First-principles data

ZrTa2Si6 (space group No. 21) was studied in DFT-r2SCAN, where its distance from Zr to its farthest first-shell neighbor equals 2.882 Å.